The (101̄0) surface plane of hexagonal YbNiAl intermetallic (No. 189) (film thickness 11.4 Å) was studied in r2SCAN, where its computed bandgap equals 0.00 eV.

Within r2SCAN, LaY3O6 (Cm) is found to have a computed bandgap of 4.50 eV.

Within PBEsol, the (001) surface plane of monoclinic nickel silicide (Ni₃Si₄) (No. 12) (film thickness 4.5 Å) is found to have a computed bandgap of 0.00 eV.

Within HSE06, the (001) surface of BaSO4 (Pnma) (10.7 Å film) is found to have a computed bandgap of 6.80 eV.